DFT results

## rhombohedral Bi2Te3 (space group R-3m), Ga on Bi's site
r2SCAN+rVV10 results
nearest-neighbour Ga–Te distance, charge state 0: 2.69 Å
displacement of Ga from the lattice site in charge state 0: 0.69 Å